{"compound": "K3ClI2", "space_group": "P-3m1", "system": "Te substituting for I, 1 in 8", "method": "r2SCAN+D3(BJ)", "total magnetization of the cell [μ_B]": 1, "maximum atom-resolved spin moment [μ_B]": 0.641}
{"compound": "AlInGa2P3As", "space_group": "Pm, monoclinic", "system": "neutral As vacancy defect, 32-atom cell", "method": "GGA-PBEsol", "remark": "doubtful", "total magnetization of the cell [μ_B]": 0.215, "maximum atom-resolved spin moment [μ_B]": 0.027}
{"compound": "HfZrO4 (HZO)", "space_group": "Cmmm, orthorhombic", "system": "neutral Hf vacancy defect, 24-atom cell", "method": "r2SCAN meta-GGA", "remark": "doubtful", "total magnetization of the cell [μ_B]": 4}
{"compound": "Ge3Si3N8", "space_group": "Pm, monoclinic", "system": "Sb on the Ge site (site 2 of 3), 1 in 6", "method": "GGA-PBE", "total magnetization of the cell [μ_B]": 0.957, "maximum atom-resolved spin moment [μ_B]": 0.175}
{"compound": "NiCO3 (nickel carbonate)", "space_group": "R-3c, rhombohedral", "system": "Co on the Ni site, 1 in 8", "method": "GGA-PBE", "total magnetization of the cell [μ_B]": 1, "maximum atom-resolved spin moment [μ_B]": 2.565}
{"compound": "RbNaH2O2", "space_group": "Pm, monoclinic", "system": "neutral F interstitial, under +1% of biaxial strain in the (001) plane (on the ordered crystal's own axes), 36-atom cell", "method": "GGA-PBE", "total magnetization of the cell [μ_B]": 1, "maximum atom-resolved spin moment [μ_B]": 0.054}
{"compound": "fergusonite YNbO4", "space_group": "C2/c", "system": "neutral Y vacancy, 24-atom cell", "method": "AM05", "total magnetization of the cell [μ_B]": 2.99, "maximum atom-resolved spin moment [μ_B]": 0.520}
{"compound": "InAlO3", "space_group": "P63/mmc", "system": "Mg substituting for Al, 1 in 6", "method": "AM05", "remark": "doubtful: the moment doesn't fit the electron count, so bands are partly filled on this k-mesh", "total magnetization of the cell [μ_B]": 0.637, "maximum atom-resolved spin moment [μ_B]": 0.108}
{"compound": "AlBN2", "space_group": "P3m1, trigonal", "system": "neutral B vacancy defect, under -1% of biaxial strain in the (0001) plane, 36-atom cell", "method": "GGA-PBE", "remark": "doubtful: the moment doesn't fit the electron count, so bands are partly filled on this k-mesh", "total magnetization of the cell [μ_B]": 1.222, "maximum atom-resolved spin moment [μ_B]": 0.307}
{"compound": "Mo2Se3Te", "space_group": "P3m1, trigonal", "system": "Al on the Mo site (next to 6 Se), 1 in 8", "method": "DFT-LDA", "remark": "doubtful", "total magnetization of the cell [μ_B]": 0.000, "maximum atom-resolved spin moment [μ_B]": 0.000}
{"compound": "KSrVO4", "space_group": "Pnma", "system": "Y substituting for Sr, 1 in 4", "method": "GGA-PBE", "total magnetization of the cell [μ_B]": 1.001, "maximum atom-resolved spin moment [μ_B]": 0.497}
{"compound": "WMoTe4", "space_group": "P-6m2, hexagonal", "system": "neutral H interstitial, 24-atom cell", "method": "PBE+D3(BJ)", "remark": "doubtful", "total magnetization of the cell [μ_B]": 0.131, "maximum atom-resolved spin moment [μ_B]": 0.032}
{"compound": "rutile TiO2", "space_group": "P42/mnm", "system": "neutral O vacancy, under -1% of biaxial strain in the (001) plane, 48-atom cell", "method": "r2SCAN meta-GGA", "remark": "doubtful: the moment doesn't fit the electron count, so bands are partly filled on this k-mesh", "total magnetization of the cell [μ_B]": 1.894, "maximum atom-resolved spin moment [μ_B]": 0.223}
{"compound": "RbNa2BO3", "space_group": "Pmmn", "system": "Ge substituting for B, 1 in 4", "method": "RPBE", "total magnetization of the cell [μ_B]": 1, "maximum atom-resolved spin moment [μ_B]": 0.380}
{"compound": "GeSi5N8", "space_group": "I-4, tetragonal", "system": "neutral Si vacancy defect (site 2 of 2), 28-atom cell", "method": "TPSS", "total magnetization of the cell [μ_B]": 4, "maximum atom-resolved spin moment [μ_B]": 0.502}
{"compound": "ZnCd2Se2Te", "space_group": "P3m1, trigonal", "system": "Bi on the Se site (next to 4 Cd), 12.5% Bi", "method": "GGA-PBEsol", "remark": "doubtful: the moment doesn't fit the electron count, so bands are partly filled on this k-mesh", "total magnetization of the cell [μ_B]": 0.556, "maximum atom-resolved spin moment [μ_B]": 0.111}
{"compound": "Mg2ZrO4", "space_group": "I-42d", "system": "N substituting for O, 3.12% N", "method": "GGA-PBEsol", "total magnetization of the cell [μ_B]": 1, "maximum atom-resolved spin moment [μ_B]": 0.588}
{"compound": "InGaAl2N4", "space_group": "P-42m", "system": "Pb substituting for Ga, 1 in 4", "method": "GGA-PBEsol", "total magnetization of the cell [μ_B]": 0.925, "maximum atom-resolved spin moment [μ_B]": 0.121}
{"compound": "Sc4AlN5", "space_group": "C2/m, monoclinic", "system": "neutral Sc vacancy defect (site 1 of 2), 30-atom cell", "method": "GGA-PBEsol", "remark": "doubtful", "total magnetization of the cell [μ_B]": 1.024}
{"compound": "MgZn5O6", "space_group": "Cm, monoclinic", "system": "neutral Zn vacancy defect (site 2 of 5), 36-atom cell", "method": "r2SCAN meta-GGA", "remark": "doubtful: the moment doesn't fit the electron count, so bands are partly filled on this k-mesh", "total magnetization of the cell [μ_B]": 1.852, "maximum atom-resolved spin moment [μ_B]": 0.266}
{"compound": "HfZrS4", "space_group": "P-3m1, trigonal", "system": "neutral S vacancy defect (next to 3 Hf), 24-atom cell", "method": "PBE+D3(BJ)", "remark": "doubtful: the moment doesn't fit the electron count, so bands are partly filled on this k-mesh", "total magnetization of the cell [μ_B]": 1.431, "maximum atom-resolved spin moment [μ_B]": 0.208}
{"compound": "WMoSe3Te", "space_group": "P3m1, trigonal", "system": "neutral Se-on-W antisite defect (next to 6 Se), 36-atom cell", "method": "PBE+D3(BJ)", "total magnetization of the cell [μ_B]": 0.082, "maximum atom-resolved spin moment [μ_B]": 0.027}
{"compound": "VAl3O6", "space_group": "R3, rhombohedral", "system": "Cd on the vanadium site, 1 in 4", "method": "PBEsol+U", "total magnetization of the cell [μ_B]": 5, "maximum atom-resolved spin moment [μ_B]": 1.644}
{"compound": "Ag2ZnSnS4", "space_group": "Pmn21", "system": "Sb substituting for S (site 1 of 3), 1 in 16", "method": "DFT-LDA", "total magnetization of the cell [μ_B]": 0.998, "maximum atom-resolved spin moment [μ_B]": 0.475}